DFT results

At the revPBE level, alpha-SnS [Pnma] (remark: doubtful: it includes the strain energy of another functional's geometry) shows a formation energy of -0.4 eV per atom. In experiments on SnS (Pnma), the formation enthalpy is -25 kcal/mol, or -0.542 eV/atom (298 K).
According to PBE+D3(BJ), monoclinic ordered W<sub>0.5</sub>Mo<sub>0.5</sub>S<sub>2</sub> [C2/m, monoclinic] has a formation energy of -1.0 eV per atom.
According to GGA-PBE, orthorhombic Ga<sub>2</sub>AlNP<sub>2</sub> [Imm2, orthorhombic] has a formation energy of -0.4 eV per atom.
According to GGA-PBEsol, Ca4Hf3ZrS12 [Pm] has a formation energy of -1.8 eV per atom.